DFT results

crystal, symmetry, system, theory, remark, result
ordered Sc0.5Ga0.5NO4, P-4, -, MACE-MPA-0 (machine-learned potential), -, softest optical mode frequency at q = 0 (negative if unstable) 19.94 cm⁻¹
CO2, P6_222, -, PBEsol, -, softest optical mode frequency at q = 0 (negative if unstable) -244.7 cm⁻¹
Au4Li, R-3m, -, PET-MAD-S 1.6 (machine-learned potential), -, softest optical mode frequency at q = 0 (negative if unstable) 24.94 cm⁻¹
K2PbSnCl6, P4/mmm, -, PET-MAD-S 1.6 (machine-learned potential), -, softest optical mode frequency at q = 0 (negative if unstable) -64.26 cm⁻¹
YAlPAs, R3m, on the lattice of InAlPAs, PBEsol, -, softest optical mode frequency at q = 0 (negative if unstable) -31.68 cm⁻¹; mean clamped-ion dielectric constant 9.578; zero-frequency electronic refractive index (directional average) 3.095
Li2CaI4, P-42m, -, PBE, -, softest optical mode frequency at q = 0 (negative if unstable) 33.36 cm⁻¹
ordered AlSb0.25P0.25As0.5, Pm, +1.5% strain applied along the [001] axis, PBE, -, softest optical mode frequency at q = 0 (negative if unstable) 59.74 cm⁻¹
calcite-type ZnCO3, -, 5 GPa, LDA, -, softest optical mode frequency at q = 0 (negative if unstable) 137.8 cm⁻¹
TaSiGe2, P-4m2, -, PET-OMat-S (machine-learned potential), -, softest optical mode frequency at q = 0 (negative if unstable) 45.41 cm⁻¹
InN, -, -, PBEsol, -, softest optical mode frequency at q = 0 (negative if unstable) 83.65 cm⁻¹
CuSbCl4, C2/m, -, PET-OMAD-S+D3(BJ) (machine-learned potential), -, softest optical mode frequency at q = 0 (negative if unstable) -75.68 cm⁻¹
Cs2TeCl3Br3, R3m, -, PET-OMAD-S+D3(BJ) (machine-learned potential), -, softest optical mode frequency at q = 0 (negative if unstable) 38.07 cm⁻¹
TiO2, P3221, +0.8% biaxial strain in the (0001) plane, GFN1-xTB (tight binding), -, softest optical mode frequency at q = 0 (negative if unstable) 43.82 cm⁻¹
CdGePBi, R3m, -, rev-vdW-DF2, -, softest optical mode frequency at q = 0 (negative if unstable) 17.66 cm⁻¹
CoCuSn8, C222, -, PBE, -, softest optical mode frequency at q = 0 (negative if unstable) 39.79 cm⁻¹
M'-YTaO4, P2/c, -, PBE, -, softest optical mode frequency at q = 0 (negative if unstable) 107.2 cm⁻¹
KLaTa2O6, P4/mmm, -, SevenNet-l3i5 (machine-learned potential), -, softest optical mode frequency at q = 0 (negative if unstable) 24.39 cm⁻¹
ZrGeO4, P2_1, -, SevenNet-0 (machine-learned potential), doubtful: it relaxed to a cell whose proportions differ from the given one's by over 8%, softest optical mode frequency at q = 0 (negative if unstable) 128.4 cm⁻¹
L10 TiGa, -, -, SevenNet-0 (machine-learned potential), -, softest optical mode frequency at q = 0 (negative if unstable) 169.0 cm⁻¹
LaIr3Ge2, P6/mmm, -1.5% uniaxial strain along [1-100], r2SCAN, -, softest optical mode frequency at q = 0 (negative if unstable) 49.45 cm⁻¹
α-GeTe, R3m, +1% strain applied along the [11-20] axis, PBEsol, -, softest optical mode frequency at q = 0 (negative if unstable) 62.03 cm⁻¹
HfVO4, Pmn2_1, -, MACE-MPA-0 (machine-learned potential), -, softest optical mode frequency at q = 0 (negative if unstable) 41.11 cm⁻¹
ordered ZnSe0.5Te0.5, R3m, (0001) plane strained biaxially by +1.5%, LDA, -, softest optical mode frequency at q = 0 (negative if unstable) 40.85 cm⁻¹
GaB3P4, P-43m, -, PBE, -, softest optical mode frequency at q = 0 (negative if unstable) 181.1 cm⁻¹